EAM (force field) run on orthorhombic AgAu5 (Cmmm), +0.5% [010] uniaxial strain finished: strain-induced change in total energy = 0.062 meV per atom, uniaxial stress σ (positive in tension) = 0.236 GPa
SG4 run on rhombohedral TlKI2 (R3m), +1.5% [11-20] uniaxial strain (remark: without LO-TO splitting) finished: highest optical phonon frequency at Γ = 105 cm⁻¹
PBEsol run on CsK2Br3 (Immm) finished: computed band-gap energy = 4.2 eV
PBEsol run on hexagonal InRbPH (P63mc) finished: bulk modulus B = 33 GPa
optB86b-vdW run on rhombohedral PtCu3 (R-3m), at the lattice parameters of Cu3Ni finished: computed band-gap energy = 0.0 eV; vs lab value: unstrained PtCu3 (disordered fcc (A1), Fm-3m): band gap = 0 eV (metallic, no gap)
HSE06 run on orthorhombic Al2GaIn3As6 (Pmm2) finished: computed band-gap energy = 1.2 eV
r2SCAN run on Ga3AlN4 (I-42m), -1.2% biaxial strain in the (001) plane finished: atomic volume = 11 Å^3/atom
LDA run on rhombohedral Zn4Hg2S5Se (R3m), biaxially strained by +2% in the (0001) plane finished: computed smallest valence-to-conduction band gap at the same k-point = 0.477 eV
HSE06 run on BaCaIrGa (R3m) (remark: doubtful) finished: average band velocity magnitude at EF = 2.298 10⁵ m/s
rVV10 run on orthorhombic TiHf2N (Immm) (remark: doubtful: it includes the strain energy of another functional's geometry) finished: formation energy per atom = -0.9 eV atom⁻¹
PBEsol run on tetragonal MgRbSb (P4/nmm), 0.5 GPa (remark: doubtful) finished: total (electronic + ionic) dielectric constant = 12
HSE06 run on tetragonal Ca2SrNP (P4/mmm) finished: computed smallest valence-to-conduction band gap at the same k-point = 1.175 eV
PET-MAD-S 1.6 (machine-learned potential) run on tetragonal Ga2PdLaSi (I4mm) finished: bulk modulus B = 84 GPa
r2SCAN+D3(BJ) run on ZrVI6 (P-31m), at 4 GPa (remark: not the ground state) finished: (V − V0)/V0 = -16.05 %
HSEsol+SOC run on In3AlN2As2 (C2) finished: computed smallest valence-to-conduction band gap at the same k-point = 0.760 eV
optB88-vdW run on rhombohedral LiK2P (R3m) (remark: doubtful: it relaxed to a cell whose proportions differ from the given one's by over 8%) finished: computed band-gap energy = 0.7 eV